Simulation summary

r²SCAN predicts that InPd2Dy2 [P4/mbm, tetragonal] (remark: 4f levels left out) has a calculated band gap of 0.00 eV.
r²SCAN+rVV10 gives Ho2LaCs3Se6 [C2/m, monoclinic] (remark: 4f levels left out) a calculated band gap of 2.23 eV.